Calculated properties

Task: estimate the PBEsol+DMFT result for MoTlOF2 (P4/mmm, No. 123) (Pmmm order).
Answer: theoretical band gap Eg 0.0 eV